First-principles data

Calculations on tungsten (W) in Im-3m (under a constant hydrostatic pressure of 4 GPa, in tension along [111], other stresses relaxed, stress and strain counted from the hydrostatic state) with DFT (r2SCAN) yield a dilatation at 30% applied strain in tension of 12.1 %.